First-principles data

## gaseous TiCl(OEt), name: chloro(ethoxo)titanium
ωB97M-V//ωB97X-D3(BJ) results
remark: not checked against measurements
vertical ionization energy: 7.34 eV
adiabatic ionization energy: 7.05 eV
vertical electron affinity: 0.90 eV
adiabatic electron affinity: 0.96 eV
anion vertical detachment energy: 0.98 eV

## gas-phase dissociative ionization e⁻ + GaMe3(CO) → GaMe2(CO) + CH3⁺ + 2 e⁻
r2SCAN-D4//ωB97X-D3(BJ) results
remark: not checked against measurements
thermochemical threshold energy at 0 K: 12.64 eV

## α-cristobalite SiO2(101) with 4.9 single silanols per nm², Hf atom (in C13H17Hf; bonded to 11 C, and to O of the surface) of the adsorbed product of the step O-H* + Hf(MeCp)2Me(OMe) → O-Hf(MeCp)2Me* + MeOH, coverage 0.61 per nm²
r2SCAN ΔSCF on r2SCAN+rVV10 geometries results
remark: its lab check passed, but had no case like this; its calibration, in a metal, may not carry over; the product may have lower forms; less sure for a transition metal in a compound
core-level Hf 4f7/2 binding energy (from the vacuum level of the adsorbate-free surface, calibrated to one measured line): 21.33 eV

## an isolated pair of neutral Sc and Sb atoms, lowest electronic state found, relative to the separate atoms
scalar-relativistic CCSD(T) results
remark: not checked against measurements
interaction energy (2 Å apart): 1.543 eV
interaction energy (2.2 Å apart): -0.754 eV
interaction energy (2.4 Å apart): -1.553 eV

## Pt(PF$_3$)$_4$/SiH$_3$N(CH$_3$)$_2$ thermal ALD process for PtSi on Si-terminated PtSi(011) (b < a < c), doses: 10 Pa for 2 s then 100 Pa for 10 s, with 5 s purges
a mean-field microkinetic model on r2SCAN+rVV10//rev-vdW-DF2 (worse than guessing on published processes) results
remark: this model missed its lab check; growth from the precursor alone may be false; saturation is unsure, as dense layers rebuild the surface; no growth of PtSi, with solid C favoured; that may be false, as this functional puts deposition too far uphill
net Pt growth per cycle (400 °C): 0.0077 atoms/nm²
net Si growth per cycle (400 °C): 0.0076 atoms/nm²

## boron nitride in F-43m, Na at the B position
r²SCAN results
distance from the Na atom to its nearest neighbour, N (charge -1): 1.84 Å
displacement of the Na atom from the lattice site (charge -1): 0.14 Å
distance from the Na atom to its nearest neighbour, N (charge -2): 1.86 Å
displacement of the Na atom from the lattice site (charge -2): 0.01 Å

## dissociation of adsorbed MoI into adsorbed Mo and I on Si-terminated tetragonal MoSi$_2$(112)
r2SCAN+rVV10//rev-vdW-DF2 results
remark: this method puts whole depositions too far uphill
reaction energy (each species adsorbed separately): 0.76 eV

## amorphous InGaZnO4 of low density (5.53 g/cm³), O atom (bonded to 2 In and 1 Ga; 3.26 Å from the defect) at an O vacancy (charge +2; the missing O was bonded to 2 In, 1 Ga and 1 Zn; nearest metals Ga at 2.0 Å, Zn at 2.0 Å, In at 2.2 Å, In at 2.7 Å and In at 2.8 Å)
HSE06 on r2SCAN geometries results
remark: such values missed their lab check; a learned potential made the glass
quadrupole coupling C_Q of ¹⁷O: 5.07 MHz